Calculated properties

formula & space group & method & energy of mixing from BaAgAuSnSe4 and SrAgAuSnSe4 in the C2 structure [meV/atom] \\
\hline
BaSrAg2Au2Sn2Se8 & P2 & DFT-HSE06 & 1.105 \\